{"compound": "tetragonal Hf₂WTe₂(001) surface", "space_group": "No. 139", "method": "r2SCAN+rVV10", "γ_surf [J m-2]": 0.25}
{"compound": "Ba2HfTe2Se2", "space_group": "Pbam", "system": "(101) surface", "method": "r2SCAN+rVV10", "γ_surf [J m-2]": 0.54}
{"compound": "tetragonal CaYC₄(100) surface", "space_group": "No. 141", "method": "DFT-r2SCAN", "γ_surf [J m-2]": 0.59}
{"compound": "orthorhombic Ca₃MgGeN₄(001) surface", "space_group": "No. 52", "method": "DFT-r2SCAN", "γ_surf [J m-2]": 0.95}